Calculated properties

stack of HfO2/nitrided SiO2 on Si(001), interface 3, the second interface of SiO2 with HfO2 / TASK (remark: one small model of the interface; the same calculation in HSE06 missed its lab check) / VBM of a-SiO2 referenced to the VBM of a-HfO2: -0.60 eV / conduction-band discontinuity ΔE_c, amorphous HfO2 minus amorphous SiO2: -2.58 eV
a stack of SiO2 on the polar faces of 4H-SiC (model 2), interface 1, the Si face, (0001), of 4H-SiC against SiO2 / r²SCAN (remark: one small model of the interface; the same calculation in HSE06 missed its lab check) / valence band offset (VBM of 4H-SiC less that of amorphous SiO2): 1.83 eV / conduction band offset (CBM of amorphous SiO2 less that of 4H-SiC): 1.93 eV